{"formula": "crystalline InGaZnO4 (R3m) containing 4.9×10²⁰ cm⁻³ of substitutional Ge on 4% of the In positions", "case": "crystal with Ga and Zn in separate layers, periodic array of neutral dopants, at the undoped r2SCAN lattice, no spin-orbit coupling", "xc": "r²SCAN", "remark": "not checked against measurements", "penetration of the Fermi level into the conduction band of the impurity-free host with as many electrons in a uniform positive background [eV]": 0.789}
{"formula": "In2O3 in the Ia-3 structure with 1.56% substitution of In by Zr (4.8×10²⁰ cm⁻³)", "case": "periodic array of neutral dopants, site beside 6 O, at the undoped r2SCAN lattice, site symmetry 2, no spin-orbit coupling", "xc": "LAK on r2SCAN geometries", "remark": "not checked against measurements; another form is close in energy, and other methods may prefer it", "penetration of the Fermi level into the conduction band [eV]": 0.795}
{"formula": "BAs (F-43m) with Ge on 6.25% of the B sites (2.3×10²¹ cm⁻³)", "case": "periodic array of neutral dopants, at the undoped r2SCAN lattice, no spin-orbit coupling", "xc": "HSE06 on r2SCAN geometries", "remark": "not checked against measurements", "penetration of the Fermi level into the conduction band of the impurity-free host with as many electrons in a uniform positive background [eV]": 0.459}
{"formula": "ZnO (hexagonal, P63mc) with 6.25% Ti occupancy on the Zn site (2.6×10²¹ cm⁻³)", "case": "periodic array of neutral dopants, at the undoped r2SCAN lattice, site symmetry m, no spin-orbit coupling", "xc": "r²SCAN", "remark": "not checked against measurements; another form is close in energy, and other methods may prefer it", "penetration of the Fermi level into the conduction band [eV]": 1.687}
{"formula": "ZnTe (F-43m) with Br on 6.25% of the Te sites (1.1×10²¹ cm⁻³)", "case": "periodic array of neutral dopants, at the undoped r2SCAN+rVV10 lattice, no spin-orbit coupling", "xc": "HSE06 on r2SCAN geometries", "remark": "not checked against measurements; the band is ill-defined at some k-points; the Fermi level is uncertain; the sampled k-points may miss some valleys", "penetration of the Fermi level into the conduction band [eV]": 0.766}
{"formula": "Sb-doped InGaZnO4 (R3m, 25% of Zn sites substituted, 3.1×10²¹ cm⁻³)", "case": "crystal with Ga and Zn in separate layers, periodic array of neutral dopants, at the undoped r2SCAN lattice, site symmetry 1, no spin-orbit coupling", "xc": "LAK on r2SCAN geometries", "remark": "not checked against measurements; the host is distorted throughout the cell; another form is close in energy, and other methods may prefer it", "height of the Fermi level above the conduction band bottom for rigid-band doping of the pure crystal to the same free-electron density [eV]": 1.952, "density of states at the Fermi energy for a rigid-band model of the pristine host with equal electron density [per eV per cm³]": 3.4e+21}
{"formula": "S-doped GaAlAs2 (P-4m2, 1.56% of As sites substituted, 3.4×10²⁰ cm⁻³)", "case": "ordered alloy, periodic array of neutral dopants, at the undoped r2SCAN lattice, no spin-orbit coupling", "xc": "LAK on r2SCAN geometries", "remark": "not checked against measurements", "height of the Fermi level above the conduction band bottom for rigid-band doping of the pure crystal to the same free-electron density [eV]": 0.314, "density of states at the Fermi energy for a rigid-band model of the pristine host with equal electron density [per eV per cm³]": 3.6e+21}
{"formula": "Cl-doped γ-InSe (space group R3m), 2% Cl on the Se sublattice, 3.4×10²⁰ cm⁻³", "case": "bulk layered crystal, periodic array of neutral dopants, site beside 3 In (in its layer's upper half, along z), at the undoped r2SCAN+rVV10 lattice, no spin-orbit coupling", "xc": "LAK on r2SCAN+rVV10 geometries", "remark": "not checked against measurements; the sampled k-points may miss some valleys", "penetration of the Fermi level into the conduction band of the impurity-free host with as many electrons in a uniform positive background [eV]": 0.607}
{"formula": "Zn2SnO4 (P4122) doped with H on 1.56% of the O sites (7.7×10²⁰ cm⁻³)", "case": "periodic array of neutral dopants, site beside 3 Zn and 1 Sn, at the undoped r2SCAN lattice, site symmetry 1, no spin-orbit coupling", "xc": "r²SCAN", "remark": "not checked against measurements; the Fermi level is uncertain", "penetration of the Fermi level into the conduction band [eV]": 0.818}
{"formula": "2H-phase WSe2 (P63/mmc) with 6.25% substitution of Br for Se (dopant density 2.0×10²¹ cm⁻³)", "case": "bulk layered crystal, periodic array of neutral dopants, at the undoped r2SCAN+rVV10 lattice, no spin-orbit coupling", "xc": "r2SCAN on r2SCAN+rVV10 geometries", "remark": "not checked against measurements", "height of the Fermi level above the conduction band bottom for rigid-band doping of the pure crystal to the same free-electron density [eV]": 0.292, "density of states at the Fermi energy for a rigid-band model of the pristine host with equal electron density [per eV per cm³]": 1.6e+22}
{"formula": "Zn2SnO4 (P4122) with 12.5% of the Zn sites occupied by W (3.1×10²¹ cm⁻³)", "case": "periodic array of neutral dopants, site beside 6 O, at the undoped r2SCAN lattice, site symmetry 2, no spin-orbit coupling", "xc": "r²SCAN", "remark": "not checked against measurements", "height of the Fermi level above the conduction band bottom for rigid-band doping of the pure crystal to the same free-electron density [eV]": 1.912, "density of states at the Fermi energy for a rigid-band model of the pristine host with equal electron density [per eV per cm³]": 3.6e+21}